Computed values

According to DFT (r2SCAN), one added water molecule (whole or as two hydroxyls) in amorphous In-Zn oxide (In:Zn = 1:3) (charge 0, as two hydroxyls, with O bonded to Zn at 2.01 Å, Zn at 2.04 Å, Zn at 2.06 Å, and O bonded to Zn at 2.04 Å, Zn at 2.08 Å, Zn at 2.09 Å) (remark: a learned potential made the glass) has a highest harmonic wavenumber of the defect with the host atoms frozen of 2888 cm⁻¹ and an avg. Bader charge per atom of that O of -1.30 e. At the HSE06 on r2SCAN+rVV10 geometries level, Pca2_1 ZrO$_{2}$:(La,Al) with 3.12% La and 3.12% Al on the cation sublattice and 1.56% charge-compensating V_O on the O sublattice (relaxed lattice parameters and positions (zero stress), one Zr$_{30}$LaAlO$_{63}$ SQS, no configurational averaging) (remark: not checked against measurements) shows a calculated band-gap energy (counting any defect levels) of 4.98 eV. At the r2SCAN+rVV10 level, AlMe2Cl adsorbed on 4H-SiC(000-1), with one H on each top C atom (coverage 1.02 per nm², intact) (remark: not checked against measurements) shows a ΔE$_{ads}$ relative to ½ [Al(CH3)2Cl]2(g) of 0.28 eV. According to PBE0-D3(BJ)//ωB97X-D3(BJ), gas-phase negative ion formation via e⁻ + CrBr$_{4}$ → CrBr$_{3}$ + Br⁻ (remark: not checked against measurements) has a 0 K thermochemical threshold energy of -1.39 eV. According to HSE06 on r2SCAN geometries, a Ga atom (bonded to 4 O; 3.16 Å from the defect) at interstitial H (charge -1; as a hydroxyl; nearest metals Ga at 2.5 Å, Ga at 2.7 Å, In at 2.8 Å, Ga at 3.2 Å and Zn at 3.2 Å) in am-InGaZnO$_{4}$ (remark: such values missed their lab check; a learned potential made the glass; it may ionize in a larger cell; metals trap two of the electrons, and in HSE06 such forms are almost never as stable as charge +1; includes a lasting rearrangement of the glass) has a NQCC C_Q for Ga-71 of 21.9 MHz. At the rev-vdW-DF2 level, the reaction MoHCp2* → MoCp2* + H* on Mo/Si-terminated tetragonal MoSi2(110) shows a TS Mo···H distance (bond cleavage) of 2.95 Å, a ν‡ (magnitude of the imaginary frequency, fixed slab) of 186 cm⁻¹, a Bader charge on the adsorbate in the transition state (net) of -0.48 e and a change in forward activation energy on including zero-point energy of -0.07 eV. According to rev-vdW-DF2, scission of SiH$_{2}$Cl* into SiHCl* and H* on Si-terminated MnP-type RhSi(011) (cell axes ordered b < a < c) has a TS Si···H distance (bond cleavage) of 2.38 Å, a ν‡ (magnitude of the imaginary frequency, fixed slab) of 398 cm⁻¹, a Bader charge on the adsorbate in the transition state (net) of 0.32 e and a change in forward activation energy on including zero-point energy of -0.07 eV. At the DFT (r2SCAN) level, Re migration by the vacancy mechanism in hcp Ru in P63/mmc (path: the lowest for long-range travel, on Ru's site, paired with a vacancy of Ru) (remark: a rival form or path lies close; the same calculation in PBEsol missed its lab check) shows a migration volume (positive if pressure raises the barrier) of 2.7 Å^3, a slope of migration energy vs. tensile biaxial strain in the (001) plane of -89 meV/%, a (∂E$_{m}$/∂ε)_min over orientations, uniaxial stress along [100], tension positive of -61 meV/% and a largest (most positive) strain coefficient of the migration energy among orientations, under uniaxial tension along [100] of 24 meV/%. At the optB86b-vdW level, a 5-layer stack of BN in Ab Ca Ab Ba Ac stacking (stacking written from the bottom layer up, anion sites capitalized) (remark: not checked against measurements) shows a unit-cell parameter frozen at the single-layer value of 2.510 Å, an interlayer E$_{bind}$ (per interface) of 25.50 meV/Å², a potential step (top vacuum minus bottom vacuum) of 147.5 mV and a P_2D (out of plane, positive upward) of 1.306 pC/m. At the DFT (r2SCAN) level, an O atom (neighbours Ga at 2.02 Å (which has 5 O), In at 2.07 Å (4 O), In at 2.11 Å (5 O); 2.94 Å from the defect) at an O vacancy (charge +1; the missing O was bonded to 4 In; nearest metals In at 2.1 Å, In at 2.2 Å, In at 2.4 Å, In at 2.5 Å and Ga at 3.4 Å) in a-InGaO (In:Ga = 2:1) (remark: not checked against measurements; a learned potential made the glass; it may ionize in a larger cell; this form is never the stable one in HSE06) shows an A$_{iso}$(¹⁷O) of -57.1 MHz, a principal ¹⁷O hyperfine coupling constant of smallest magnitude of -45.8 MHz, a principal ¹⁷O HFCC (middle in magnitude) of -46.3 MHz and a ¹⁷O hyperfine principal value (largest in magnitude) of -79.2 MHz. According to r2SCAN-D4//ωB97X-D3(BJ), the gas-phase protolysis MoO2Br2 + (CH3)2NNH2 → MoO2(CH3N(CH3)NH)Br + HBr (remark: the same calculation in ωB97M-V missed its lab check on transition metals' reaction enthalpies) has a ΔH$_{r}$(T = 298 K) of 3.7 kJ/mol. At the r2SCAN+rVV10 level, anatase TiO2 with 1 Be for Ti and 1 interstitial Be in 8 formula units (lowest arrangement found, stress-free, space group P1) (remark: not checked against measurements) shows an average distance from Ti to its bonded neighbors of 1.943 Å, a minimum bond length around Ti of 1.800 Å, an effective number of neighbours coordinating titanium of 5.8, a maximum Ti displacement from the ideal position of 0.16 Å, an average distance from Be to its bonded neighbors of 1.552 Å and a minimum bond length around Be of 1.521 Å. According to ωB97M-V//r2SCAN+rVV10, the reaction Zn* + BBr3(g) → [1 B in Zn's place, with 1 Br adsorbed]* + ZnBr2(g) at a top Zn atom (originally bonded to 3 O) on bare wurtzite ZnO(10-10) (1.34 nm² cell) (remark: not checked against measurements) has a calculated reaction energy of the conversion reaction of -4.14 eV. According to DFT (LDA), anatase TiO2 with 2 Y for Ti and 2 interstitial H in 8 formula units (lowest arrangement found, stress-free, space group P1, the ideal anatase cell's axes a ≤ b, single domain at 0 K and fixed strain) (remark: the same calculation in r2SCAN+rVV10 missed its lab check; the anatase cell is partly reconstructed) has a differential permittivity along a averaged over fields from −1 to +1 MV/cm of 42.0, an induced polarization P$_{ind}$ (1 MV/cm, E ∥ a, stiffer sense) of 3.62 μC/cm2, an energy storage density at 1 MV/cm along the a axis, in the stiffer sense of 1.80 J/cm³, an induced dipole moment per unit volume along a at 1 MV/cm (softer bias polarity) of 3.63 μC/cm2 and a dielectric energy density under 1 MV/cm applied in the more polarizable sense along a of 1.81 J/cm³. At the r2SCAN + T-matrix and Boltzmann transport level, the F interstitial in zinc-blende boron monoarsenide (defects of charge -1 at 1 × 10²⁰ cm⁻³, no scattering by free electrons or holes) (remark: this method missed its lab check on dopants that give free carriers) shows a κ$_{ph}$ at 300 K for a 20 nm phonon-boundary scattering length of 21.8 W/(m·K), a κ$_{ph}$ at 300 K for a 100 nm phonon-boundary scattering length of 72.4 W/(m·K) and a κ$_{ph}$ at 300 K for a 1000 nm phonon-boundary scattering length of 182 W/(m·K). According to rev-vdW-DF2, CH$_{2}$CCHC(a) → CH$_{2}$CCC(a) + H(a) on CoSi(100)-Co/Si (remark: not checked against measurements) has a reaction energy with each species adsorbed separately of 0.64 eV. According to ωB97M-V/SMD//B3LYP-D4 with no outer waters, [RuO$_{2}$F(OH)(H$_{2}$O)] in aqueous solution (trigonal bipyramidal, triplet) has a WBO(Ru–F) of 0.45, a WBI(Ru–O$_{oxo}$) of 1.50, a ruthenium–hydroxo Wiberg bond order (WBO) of 0.70 and a Wiberg bond index (WBI) of the Ru–water bond of 0.29. According to r2SCAN-D4//ωB97X-D3(BJ), the gas-phase dissociative ionization e⁻ + CH3CF=CH2 → CH2=CF + CH3⁺ + 2 e⁻ (parent molecule: 2-fluoropropene) has a 0 K thermochemical threshold energy of 14.34 eV. According to harmonic transition-state theory on rev-vdW-DF2, the reaction cyclo[CCCH2CHCHCHCH2CH]* + O* → cyclo[CCCH2CHCHCCH2CH]* + OH* on Rh(111) (remark: this method missed its lab check on barriers) has a 200 °C forward rate constant per site at unit coverages, log10(k/s⁻¹) of -0.7, a 300 °C forward rate constant per site at unit coverages, log10(k/s⁻¹) of 1.7, a 400 °C forward rate constant per site at unit coverages, log10(k/s⁻¹) of 3.4 and a log10(k$_{rev}$/s⁻¹) at 300 °C, per site at unit coverages of 2.8. According to DFT (r2SCAN), an unsupported (110) film with a thickness of 1.09 nm, made of iridium (Ir) in Fm$\bar{3}$m (8-atomic-layer slab, ordered O adsorption on the top side at a coverage of 9.5 × 10¹⁴ atoms/cm², conduction along [001] at 300 K) (remark: not checked against measurements) has a Sharvin conductance per width G$_{Sh}$/W at a Fermi-level offset of -0.2 eV of 12.5 G₀/nm, a Sharvin conductance per width G$_{Sh}$/W at a Fermi-level offset of -0.1 eV of 14.9 G₀/nm, a Sharvin conductance per width G$_{Sh}$/W at a Fermi-level offset of +0.1 eV of 13.7 G₀/nm and a Sharvin conductance per width G$_{Sh}$/W at a Fermi-level offset of +0.2 eV of 13.5 G₀/nm. According to RPBE + harmonic transition-state theory on rescaled r2SCAN geometries and vibrations, interstitial C diffusion in OsAl in Pm$\bar{3}$m (CH$_{4}$/H$_{2}$ atmosphere at 1 bar per gas, treated as a dilute solid solution with no compound precipitation) (remark: not checked against measurements) has a base-10 logarithm of the permeability in atoms per meter per second at 100 °C of -29.2, a base-10 logarithm of the permeability in atoms per meter per second at 400 °C of -3.8 and a base-10 logarithm of the permeability in atoms per meter per second at 800 °C of 8.2. At the PBE0-D3(BJ) level, the gas-phase reaction Ca(OEt)2 → Ca(OEt) + OEt (remark: not checked against measurements) shows a DH_298 (bond dissociation enthalpy) of 372.7 kJ/mol and an entropy of reaction at 298 K and 1 bar of 154 J/(mol K). At the ωB97M-V//r2SCAN+rVV10 level, GaCl3 adsorbed on fluorinated monoclinic HfO2(-111), with 18.3 F per nm² (coverage 0.76 per nm², intact) (remark: not checked against measurements; counts from the monomer, though the vapour can be largely dimers; the surface is metastable, as it has a lower form; a bond of the surface opens) shows an adsorption energy (negative if bound) of -1.02 eV. At the ωB97M-V/SMD//B3LYP-D4 level, the aqueous reaction CH3C(O)OOH + H16Si10 (SMILES [SiH2]1[SiH]2[SiH2][SiH]3[SiH2][SiH]1[SiH2][SiH]([SiH2]2)[SiH2]3) → CH3COOH + H16OSi10 (SMILES O[Si]12[SiH2][SiH]3[SiH2][SiH]([SiH2][SiH]([SiH2]3)[SiH2]1)[SiH2]2) (purely implicit solvation in pure water, undissociated molecules at 1 M) (remark: checked against only a few measurements) shows a reaction free energy at 25 °C of -398.3 kJ/mol and an E$_{el}$(products) − E$_{el}$(reactants) of -406.6 kJ/mol.